Calculated properties

MgHfNiZn (F$\bar{4}$3m) by hybrid DFT (HSE06) -> computed bandgap energy 0.00 eV
Pb$_4$MgTeSe$_4$ (I4/m) by DFT (r2SCAN) -> electron effective mass 0.20 m₀
Al$_4$NAsSb$_2$ (R3m) by DFT (r2SCAN) -> D(E) averaged from about 0.2 eV below to about 0.2 eV above E$_F$ 0.090 states/eV per atom
SrAl$_2$Ge$_2$O$_8$ (P$\bar{3}$) by DFT (PBEsol) -> c$_{44}$ 28.35 GPa, Poisson's ratio (Voigt–Reuss–Hill average) 0.325, longitudinal wave speed c$_L$ in a polycrystal 6.097 km s⁻¹, polycrystalline transverse sound velocity 3.103 km s⁻¹, Debye temperature from elastic constants 423.5 K
FrLiCuPo$_2$ (I$\bar{4}$m2) by PET-MAD-S 1.6 (machine-learned potential) (remark: doubtful: it relaxed to a cell whose proportions differ from the given one's by over 8%) -> volume per atom 32.8 Å³ per atom
ordered MoGe$_{0.5}$Si$_{1.5}$ (P4/mmm) by DFT (r2SCAN) -> bulk resistivity at room temperature 17.8 uOhm cm
PdP$_2$ (palladium diphosphide) (C2/c) by DFT (PBEsol) -> volume per atom 16.4 Å³ per atom
Y$_4$S$_4$TeSe (C2/m) by PET-OMat-S (machine-learned potential) -> G$_{VRH}$ 23.20 GPa, Young's modulus (Voigt–Reuss–Hill average) 59.60 GPa, maximum phonon frequency at Γ (simulation cell) 307.9 cm-1, mixing energy relative to Y$_2$S$_2$Se and Y$_2$S$_2$Te in the Immm structure 10.89 meV per atom, Poisson's ratio (Voigt–Reuss–Hill average) 0.284, longitudinal wave speed c$_L$ in a polycrystal 4.424 km s⁻¹